Calculated properties

Q: What does GFN1-xTB (tight binding) give for PbSi₂N₄ (space group #6)?
A: The bulk elastic modulus is 123 GPa.

Q: What does LAK give for the (0 1 0) surface of CdSb (space group #61) (d_slab = 12.4 Å)?
A: The ionisation energy is 4.58 eV.

Task: estimate the GGA-PBEsol result for ilmenite-type ZnSiO3 (space group R-3).
Answer: max. Γ phonon freq. (computed cell) 769.4 cm^-1

Q: What does PBE+D3(BJ) give for SrO₁₀ (space group #124)?
A: The volume is 12.9 Å^3/atom.

Q: What does GGA-PBE give for NbMoCo4 (space group F-43m)?
A: The mass density is 9.451 g/cm^3, the nearest-neighbor distance averaged over all atoms is 2.494 Å, the average bond length from Nb to its 16 closest atoms is 2.802 Å and the average bond length from Mo to its 16 closest atoms is 2.801 Å.

Task: estimate the r²SCAN result for Cs₂SiCl₆ (space group #225).
Answer: volume 30.1 Å^3/atom

Task: estimate the GGA-PBEsol result for the (11-20) surface of AuCuSn2 (space group P-6m2) (10.8 Å film) (remark: doubtful: it includes the strain energy of another functional's geometry).
Answer: surface energy σ 0.96 J m⁻²

Q: What does DFT-LDA give for NbMoS₂Se₂ (space group #187) (remark: doubtful)?
A: The density of states within about 0.4 eV of the Fermi energy is 0.432 states/eV per atom.

Q: What does GGA-PBE give for ordered Sr₀.₇₅Ca₀.₂₅ (space group #221)?
A: The density of states within about 0.4 eV of the Fermi energy is 1.274 states/eV per atom, the orientationally averaged unscreened plasma frequency is 2.156 eV, the bulk resistivity × MFP, directional mean is 20.24 10⁻¹⁶ Ω m² and the ΔE_mix vs. Fm3̄m Ca and Fm3̄m Sr is 12.42 meV per atom.

Q: What does GGA-PBEsol give for the (0 0 1) surface of TeO₂ (space group #96) (d_slab = 11.2 Å)?
A: The ionisation energy is 6.08 eV.

Task: estimate the GGA-PBEsol result for the (110) surface of MoB4 (space group Immm) (5.1 Å film).
Answer: surface energy σ 2.32 J m⁻²

Task: estimate the GGA-PBEsol result for a neutral vacant S site (Va_S) in a sheet of InS (supercell size: 36 atoms) (remark: doubtful).
Answer: electron affinity 4.89 eV

Task: estimate the GGA-PBE result for TaVO₅ (space group #31).
Answer: lattice parameter along the a axis 3.749 Å, b 3.967 Å, unit cell dimension c 12.46 Å, mass density 5.587 g/cm^3, nearest-neighbor distance averaged over all atoms 1.786 Å and minimum atomic pair distance r_min 1.598 Å

Q: What does GGA-PBEsol give for the (100) surface of LaPd2Sb2 (space group P4/nmm) (9.3 Å film)?
A: The nearest-neighbor distance averaged over all atoms is 2.714 Å, the z_max − z_min of the slab's atomic positions is 7.530 Å and the minimum atomic pair distance r_min is 2.564 Å.

Q: What does GGA-PBEsol give for a neutral vacant Bi site (Va_Bi) in La₄BiSb (space group #107) (supercell size: 30 atoms)?
A: The density of states within about 0.4 eV of the Fermi energy is 1.325 states/eV per atom.

Q: What does PET-OMAD-S (machine-learned potential) give for the (101̄0) surface of Hf₂S (space group #194) (d_slab = 11.7 Å)?
A: The surface energy σ is 1.97 J m⁻².

Q: What does GGA-PBEsol give for NiCu (space group #187)?
A: The lattice parameter along the a axis is 2.464 Å, the unit cell dimension c is 4.094 Å, the mass density is 9.429 g/cm^3, the nearest-neighbor distance averaged over all atoms is 2.464 Å and the minimum atomic pair distance r_min is 2.464 Å.

Q: What does GGA-PBE give for the (112̄0) surface of PdInSn₂ (space group #164) (d_slab = 4.5 Å) (remark: doubtful: it includes the strain energy of another functional's geometry)?
A: The surface energy σ is 0.58 J m⁻².

Task: estimate the GGA-PBE result for an As substitutional on Te (As_Te) in ordered PtSSe₀.₅Te₀.₅ (space group #6) (As doping level: 25%).
Answer: density of states within about 0.4 eV of the Fermi energy 0.208 states/eV per atom

Q: What does HSE06@PBE give for a nanosheet of ordered PtSe₀.₅S₀.₅Te (remark: doubtful)?
A: The ionisation energy is 6.12 eV.

Q: What does PET-MAD-S 1.6 (machine-learned potential) give for a neutral C vacancy (site 3 of 3) in Hf2Zr2C3 (space group R3m) (28-atom cell, from the pure elements)?
A: The E_form is 1.86 eV.

Q: What does GGA-PBEsol give for the (0 1 0) surface of CuAl₃ (space group #12) (d_slab = 5.6 Å)?
A: The nearest-neighbor distance averaged over all atoms is 2.588 Å, the z_max − z_min of the slab's atomic positions is 4.272 Å and the minimum atomic pair distance r_min is 2.526 Å.

Task: estimate the GGA-PBE result for a (110) surface slab of AlAs (~10 Å thick, outermost As replaced by Sb).
Answer: calculated VBM–CBM gap 0.28 eV

Task: estimate the DFT-LDA result for TiIrBr6 (space group C2).
Answer: volume 24.6 Å^3/atom